According to HSE06, a pair made of substitutional Y on the Al site and substitutional Cl on the O site in corundum (aluminum(III) oxide) (charge +2, spin 1/2, about C1 symmetry, nucleus: Cl with 3 Al at 2.15 to 2.25 Å and 1 Y at 2.55 Å, part of the defect, 6.12 Å from the atom with the most spin) (remark: the sign means little, as η is near 1) has a CQ(³⁵Cl) of 13.9 MHz and a nuclear quadrupole coupling asymmetry η of 0.98.